trigonal Sn2InPd2Au (10-10) surface (space group #164), 7.9 Å thick by DFT-PBEsol => work function Φ 4.5 eV
trigonal Ga6P5As (space group #157), substitutional N impurity at the P site (site 1 of 2), 1/15 substitution by DFT (LDA) => calculated widest band gap in the vicinity of the Fermi level 0.466 eV, calculated energy gap between occupied and unoccupied states 0.466 eV
monoclinic Nb2PtSe6 (space group #12), neutral vacant Se site (site 1 of 3), 27-atom supercell by rVV10 => density of states within about 0.4 eV of the Fermi energy 0.348 states/eV per atom
rhombohedral CoFe6 (0001) surface (space group #166), 11.3 Å thick by DFT-HSE06 => density of states within about 0.2 eV of the Fermi energy 0.376 states/eV per atom, spin polarisation in the vicinity of the Fermi level -32.96 %, largest atomic spin magnetic moment 3.244 Bohr magnetons
Ca6Si2NF (space group Fm-3m) by DFT-HSE06 => calculated bandgap energy 0.7 eV
tetragonal CuAu8 (001) surface (space group #139), 7.9 Å thick by DFT-r2SCAN => density of states within about 0.2 eV of the Fermi energy 0.307 states/eV per atom
orthorhombic Zn2HgO3 (space group #43) by DFT-r2SCAN (remark: doubtful: the gap is so narrow that the bands may be crossed or inverted) => calculated bandgap energy 0.0 eV
orthorhombic W6PCl17 (space group #44), neutral Cl self-interstitial, 24-atom supercell by DFT-r2SCAN => net spin magnetization integrated over the cell 1 Bohr magnetons, largest atomic spin magnetic moment 0.778 Bohr magnetons